Computed values

CGaSbY₄ in Cmcm, No. 63 by DFT (r2SCAN) => lightness (L*) 70, a* 4, b* coordinate in CIELAB colour space 2, CIELAB chroma C* 4
Cu₂Sn₂Sr in I4/mmm, No. 139 by DFT (r2SCAN) => lightness (L*) 72, a* -1, b* coordinate in CIELAB colour space -8, CIELAB chroma C* 8
Ba₂Pd₅Sn₄ in Fmmm, No. 69 by DFT (r2SCAN) => lightness (L*) 73, a* 1, b* coordinate in CIELAB colour space 7, CIELAB chroma C* 7
BiPPt₄ in C2/m, No. 12 by DFT (r2SCAN) => lightness (L*) 78, a* 0.00, b* coordinate in CIELAB colour space 2, CIELAB chroma C* 2
PdSiTe₄ in C2/m, No. 12 by r²SCAN+rVV10 => lightness (L*) 80, a* -2, b* coordinate in CIELAB colour space 10, CIELAB chroma C* 10
Al₃Pt₄SnY₂ in P4̄m2, No. 115 by DFT (r2SCAN) => lightness (L*) 76, a* 6, b* coordinate in CIELAB colour space 7, CIELAB chroma C* 9
ScAgGa2 in P4/mmm by DFT (r2SCAN) => lightness (L*) 81, a* -1, b* coordinate in CIELAB colour space 2, CIELAB chroma C* 3
Rh₅RuTa₄ in P1̄, No. 2 by DFT (r2SCAN) => lightness (L*) 80, a* 0.00, b* coordinate in CIELAB colour space 1, CIELAB chroma C* 1